| Formula | Symmetry | Theory | net spin moment [μB/atom] |
|---|---|---|---|
| HfWC2 | P63/mmc | revTPSS | 0.00 |